First-principles data

We ran HSE06 + SOC on the junction between Ga0.875In0.125As and Ga0.25Al0.75As, coherently strained to (001)-oriented GaAs and found that its electron barrier from the first layer into the second is 0.386 eV, its hole barrier from the first layer into the second is 0.485 eV, its calculated first layer's gap is 1.09 eV and its calculated second layer's gap is 1.96 eV.

We ran a dielectric-dependent hybrid + SOC on BiAlO3/SrTiO3 on NdGaO3(001) (remark: this method failed a lab check: barrier for electrons) and found that its electron barrier from the first layer into the second is 0.369 eV.

We ran HSE06 + SOC on the junction between InAs and In0.625Ga0.375As0.5Sb0.5, coherently strained to (001)-oriented In0.625Ga0.375As0.5Sb0.5 and found that its electron barrier from the first layer into the second is 0.352 eV, its hole barrier from the first layer into the second is -0.315 eV, its calculated first layer's gap is 0.204 eV and its calculated second layer's gap is 0.242 eV.

When the junction between In0.125Al0.3125Ga0.5625As0.375P0.625 and Al0.0625Ga0.9375P0.875Sb0.125, coherently strained to (001)-oriented GaAs is calculated with HSE06 + SOC, the electron barrier from the first layer into the second is -0.0909 eV, the hole barrier from the first layer into the second is -0.291 eV, the calculated first layer's gap is 1.90 eV and the calculated second layer's gap is 1.51 eV.

We ran HSE06 + SOC on the junction between CdSe0.1875S0.8125 and CdS, coherently strained to (001)-oriented InP and found that its electron barrier from the first layer into the second is 0.0272 eV, its hole barrier from the first layer into the second is 0.160 eV, its calculated first layer's gap is 1.90 eV and its calculated second layer's gap is 2.09 eV.

When the junction between GaAs and Ga0.5625Al0.4375As, coherently strained to (001)-oriented AlAs0.9375P0.0625 is calculated with HSE06 + SOC, the electron barrier from the first layer into the second is 0.358 eV, the hole barrier from the first layer into the second is 0.256 eV, the calculated first layer's gap is 1.30 eV and the calculated second layer's gap is 1.91 eV.

Experimentally, the interface of GaSb with InSb has a valence band offset of 0.1 eV (in size). When the junction between InSb and GaSb, coherently strained to (001)-oriented In0.5Ga0.5Sb is calculated with HSE06 + SOC, the electron barrier from the first layer into the second is -0.0103 eV, the hole barrier from the first layer into the second is 0.00939 eV, the calculated first layer's gap is 0.117 eV and the calculated second layer's gap is 0.116 eV.

When the junction between MgTe and CdSe, coherently strained to (001)-oriented CdSe0.625Te0.375 is calculated with HSE06 + SOC, the electron barrier from the first layer into the second is -1.81 eV, the hole barrier from the first layer into the second is 0.0773 eV, the calculated first layer's gap is 3.01 eV and the calculated second layer's gap is 1.28 eV.

When the junction between Al0.25Ga0.75As0.8125P0.1875 and AlAs, coherently strained to (001)-oriented GaAs is calculated with HSE06 + SOC, the electron barrier from the first layer into the second is -0.178 eV, the hole barrier from the first layer into the second is 0.382 eV, the calculated first layer's gap is 1.77 eV and the calculated second layer's gap is 1.97 eV.

We ran a dielectric-dependent hybrid + SOC on the junction between β-Ga1.25Al0.75O3 and β-AlGaO3, coherently strained to (010)-oriented β-Ga2O3 and found that its electron barrier from the first layer into the second is 0.318 eV, its calculated first layer's gap is 5.78 eV and its calculated second layer's gap is 6.12 eV.

When the junction between LaSc0.75Al0.25O3 and SrGe0.5Hf0.5O3, coherently strained to (001)-oriented KTaO3 is calculated with a dielectric-dependent hybrid + SOC (remark: this method failed a lab check: barrier for electrons), the electron barrier from the first layer into the second is 0.252 eV.

We ran HSE06 + SOC on the junction between In0.625Al0.0625Ga0.3125As and In0.75Al0.25As0.9375Sb0.0625, coherently strained to (001)-oriented GaP0.25Sb0.75 and found that its electron barrier from the first layer into the second is 0.192 eV, its hole barrier from the first layer into the second is -0.0290 eV, its calculated first layer's gap is 0.589 eV and its calculated second layer's gap is 0.751 eV.

We ran HSE06 + SOC on the junction between InP and In0.5Al0.5As0.625P0.375, coherently strained to (110)-oriented In0.5Al0.5As0.625P0.375 and found that its electron barrier from the first layer into the second is 0.356 eV, its hole barrier from the first layer into the second is 0.0408 eV, its calculated first layer's gap is 1.43 eV and its calculated second layer's gap is 1.82 eV.

When the interface of GaSb with InAs is measured, the conduction band offset is 0.88 eV (in size) and the valence band offset is 0.51 eV (in size). We ran HSE06 + SOC on the junction between InAs and GaSb, coherently strained to (001)-oriented InAs0.3125P0.6875 and found that its electron barrier from the first layer into the second is 1.05 eV, its hole barrier from the first layer into the second is -0.661 eV, its calculated first layer's gap is 0.318 eV and its calculated second layer's gap is 0.706 eV.

We ran HSE06 + SOC on the junction between ZnS0.25Se0.375Te0.375 and Zn0.3125Cd0.1875Mg0.5Se, coherently strained to (001)-oriented CdS and found that its electron barrier from the first layer into the second is -0.0884 eV, its hole barrier from the first layer into the second is 0.909 eV, its calculated first layer's gap is 1.81 eV and its calculated second layer's gap is 2.63 eV.

We ran HSE06 + SOC on Si/Si0.4375Ge0.5625 on Si(001) and found that its electron barrier from the first layer into the second is 0.196 eV, its hole barrier from the first layer into the second is -0.586 eV, its calculated first layer's gap is 1.12 eV and its calculated second layer's gap is 0.733 eV.

We ran HSE06 + SOC on the junction between Cd0.875Zn0.125Te and Hg0.3125Mg0.6875S0.125Se0.25Te0.625, coherently strained to (001)-oriented Zn0.25Cd0.75Te and found that its electron barrier from the first layer into the second is -0.258 eV, its hole barrier from the first layer into the second is 0.425 eV, its calculated first layer's gap is 1.30 eV and its calculated second layer's gap is 1.47 eV.

We ran HSE06 + SOC on the junction between Al0.6875In0.3125N and Al0.8125In0.1875N, coherently strained to (0001)-oriented GaN and found that its electron barrier from the first layer into the second is 0.554 eV, its calculated first layer's gap is 2.91 eV and its calculated second layer's gap is 3.67 eV.

We ran HSE06 + SOC on the junction between Ga0.5In0.5P and Al0.5In0.5P, coherently strained to (001)-oriented GaAs and found that its electron barrier from the first layer into the second is -0.0130 eV, its hole barrier from the first layer into the second is 0.272 eV, its calculated first layer's gap is 1.94 eV and its calculated second layer's gap is 2.20 eV.

When the junction between Ge and Al0.0625Ga0.9375P0.6875Sb0.3125, coherently strained to (110)-oriented GaAs is calculated with HSE06 + SOC (remark: this method failed a lab check: barrier for electrons), the electron barrier from the first layer into the second is 0.324 eV.

When the junction between GaP0.875As0.125 and Ga0.875In0.125P, coherently strained to (001)-oriented GaAs is calculated with HSE06 + SOC, the electron barrier from the first layer into the second is 0.0507 eV, the hole barrier from the first layer into the second is 0.0810 eV, the calculated first layer's gap is 1.61 eV and the calculated second layer's gap is 1.75 eV.

We ran HSE06 + SOC on the junction between Zn0.875Cd0.125O and ZnO, coherently strained to (0001)-oriented GaN and found that its electron barrier from the first layer into the second is 0.313 eV, its calculated first layer's gap is 2.10 eV and its calculated second layer's gap is 2.46 eV.

When In0.0625Ga0.9375N/Al0.6875Ga0.3125N on GaN(0001) is calculated with HSE06 + SOC, the electron barrier from the first layer into the second is 0.994 eV, the calculated first layer's gap is 2.96 eV and the calculated second layer's gap is 4.45 eV.

We ran a dielectric-dependent hybrid + SOC on β-Al1.5In0.25Ga0.25O3/β-Al0.75Ga1.25O3 on β-Al1.5In0.25Ga0.25O3(001) and found that its electron barrier from the first layer into the second is -0.221 eV, its calculated first layer's gap is 6.34 eV and its calculated second layer's gap is 5.93 eV.